Hf3Te2 [I4/mmm, no. 139], (001) plane strained biaxially by +1.5%, remaining dimensions unchanged; DFT-r2SCAN; calculated band gap: 0.00 eV
Y2ScZn3 [P4/mmm, no. 123]; WC; calculated band gap: 0.00 eV